Simulation summary

1. 4H-silicon carbide, C–C defect pair (C_i–C_Si), 4H polytype, charge +1, spin 1/2, on the quasi-cubic site of Si, about Cs symmetry: HSE06 net spin magnetization summed over all C sites 0.81 electrons, net spin magnetization summed over all Si sites 0.19 electrons